r2SCAN-D4/SMD//B3LYP-D4 run on Si–N bond cleavage by aqueous H2F3⁻ in the silicon nitride cluster model SiF3-N(SiH3)2, 3 further explicit waters, etchant at 1 mol/L, associative path (remark: this method missed its lab check; no saddle was found, so a constrained structure stands in for it) finished: Gibbs free energy of the fourth transition state (Si-N bond cleavage) relative to the separated reactants at 25 °C = -59.0 kJ mol⁻¹
RPBE + defect scattering theory run on NiSi (space group Pnma, No. 62), boron in an interstitial position (remark: not checked against measurements) finished: Δρ_0,avg/c in the dilute limit = 11.1 μΩ cm per at.%
r2SCAN+rVV10 run on clean Si(100)-p(2×2) with buckled dimers, C atom (bonded to 2 H, C and Al; C-C 1.53 Å, C-Al 1.99 Å; one of 2 alike) of intact adsorbed AlEt3, coverage 0.85 per nm² (remark: at best metastable, as a reacted form is lower) finished: C–H bond length = 1.10 Å, vertical distance above the highest heavy atom of the adsorbate-free surface = 2.9 Å
HSE06 (partly with r2SCAN force constants) + T-matrix and Boltzmann transport run on cubic In2O3, arsenic in an interstitial position, charge +3, no free-carrier scattering, 1e20 defects/cm³ (remark: the same calculation in r2SCAN missed its lab check on dopants that give free carriers; the defect's scattering is probably a little low; rough, as an atom is too loosely held to be harmonic) finished: k_L (T = 300 K, boundary scattering length 20 nm) = 2.81 W m-1 K-1, k_L (T = 300 K, boundary scattering length 100 nm) = 3.60 W m-1 K-1, k_L (T = 300 K, boundary scattering length 1000 nm) = 4.37 W m-1 K-1